According to PBEsol, the (110) HfTe₂Cl₂ surface in C2/m (10.7 Å slab) (remark: doubtful) has a DOS within ~0.2 eV of EF of 0.304 states/eV per atom.
According to PBEsol+SOC, the (10-10) UHg₂ surface in P6/mmm (13.2 Å slab) has a DOS within ~0.2 eV of EF of 1.870 states/eV per atom, a largest on-site spin moment of 2.815 Bohr magnetons and a magnitude of the largest atomic orbital magnetic moment of 2.089 Bohr magnetons.
At the LDA level, the (100) Ti₄Nb₄Zn surface in I4/mmm (4.7 Å slab) shows a DOS within ~0.2 eV of EF of 1.351 states/eV per atom.
At the MS-B86bl level, the (110) Y₃Pd₂Al surface in P4/mmm (7.3 Å slab) shows a DOS within ~0.2 eV of EF of 0.594 states/eV per atom.